DFT results

Compound; Symmetry; System; Method; Remark; Isotropic hyperfine parameter a(⁶⁹Ga) [MHz]; Anisotropic part (A∥ − a_iso)/2 of the ⁶⁹Ga hyperfine interaction [MHz]
wurtzite GaN; P63mc; Fe on Ga's site, charge 0, spin 5/2, about C3v symmetry, nucleus: Ga with 4 N at 1.94 to 1.95 Å, 3.18 Å from the atom with the most spin, mean of 3 alike; PBEsol on HSE06 geometries; the isotropic part lacks core polarization; 9.94; 1.23